First-principles data

hexagonal NaPbSb in P6_3mc, no. 186 by PET-MAD-S 1.6+D3(BJ) (machine-learned potential) => formation energy -0.33 eV per atom
ZrMo2C in P63/mmc by HSE06 => formation energy -0.05 eV per atom
tetragonal Mg4PdGa in I422, no. 97 by RPA@r2SCAN => formation energy -0.36 eV per atom
Sb3AsO4F4 in P1 by rVV10 => formation energy -1.83 eV per atom
orthorhombic ordered In0.8Al0.2Sb0.2P0.8 in Imm2, no. 44 by LDA => formation energy -0.22 eV per atom
orthorhombic Ta5Nb in Cmmm, no. 65 by RPA@r2SCAN => formation energy 0.01 eV per atom
trigonal Mo2RhS2Se4 in P3m1, no. 156 by r²SCAN (remark: doubtful: it includes the strain energy of another functional's geometry) => formation energy -0.53 eV per atom
tetragonal AgZn2InO4 in I-42m, no. 121 by SevenNet-0+D3(BJ) (machine-learned potential) => formation energy -1.15 eV per atom
Cs2LiInF6 in P-3m1 by PET-MAD-S 1.6 (machine-learned potential) => formation energy -3.01 eV per atom
tetragonal CdAl2Se4 in P-42m, no. 111 by HSE06 (remark: doubtful: it includes the strain energy of another functional's geometry) => formation energy -0.94 eV per atom
YRu2GeSi in I4mm by MACE-MPA-0 (machine-learned potential) => formation energy -0.78 eV per atom
rhombohedral ZnHfO3 in R3c, no. 161 by LDA => formation energy -2.93 eV per atom
Ti2CuAl3 in R-3m by r²SCAN => formation energy -0.45 eV per atom
HfCuIn in Immm by r²SCAN => formation energy -0.15 eV per atom
Ti4Ru3Cu in Pmmm by HSE06 (remark: doubtful: it includes the strain energy of another functional's geometry) => formation energy -0.73 eV per atom
tetragonal LiAgSO4 in I-4, no. 82 by PBEsol => formation energy -1.42 eV per atom
monoclinic InPbI2Br in Cm, no. 8 by r2SCAN+rVV10+SOC => formation energy -0.87 eV per atom
trigonal BaScCu2Ge2 in P-3m1, no. 164 by MS2 (remark: doubtful: it includes the strain energy of another functional's geometry) => formation energy -0.58 eV per atom
cubic VMn3 in Pm-3m, no. 221 by RPA@PBEsol (remark: doubtful: it includes the strain energy of another functional's geometry) => formation energy 0.09 eV per atom
ilmenite-type LiAsO3 in R-3 by HSE06 => formation energy -1.67 eV per atom
cubic ZnNiH3 in Pm-3m, no. 221 by PBEsol => formation energy 0.15 eV per atom
tetragonal TaPd in P4/mmm, no. 123 by r2SCAN+rVV10 => formation energy -0.29 eV per atom
orthorhombic In3AlSbN3 in Pmm2, no. 25 by r²SCAN => formation energy -0.06 eV per atom
hexagonal SrPdAg in P-6m2, no. 187 by optB88-vdW => formation energy -0.44 eV per atom
Nb2InC MAX phase by PBEsol => formation energy -0.52 eV per atom
rhombohedral ordered Hg0.25Cd0.75S0.5Se0.5 in R3m, no. 160 by PET-OMAD-S (machine-learned potential) => formation energy -0.49 eV per atom
Ta2WNbC2 in Pm by r²SCAN => formation energy -0.54 eV per atom
tetragonal ordered Pt3In0.5Al0.5 in P4/mmm, no. 123 by r2SCAN+rVV10 (remark: doubtful: it includes the strain energy of another functional's geometry) => formation energy -0.58 eV per atom
trigonal TiSi5C6 in P3m1, no. 156 by PBEsol => formation energy -0.20 eV per atom
hexagonal Re7Os in P-6m2, no. 187 by WC (remark: doubtful: it includes the strain energy of another functional's geometry) => formation energy -0.03 eV per atom
Y2ZnAl in Fm-3m by vdW-DF3-opt1 => formation energy -0.44 eV per atom
monoclinic AgAuS2 in C2/m, no. 12 by LDA => formation energy -0.13 eV per atom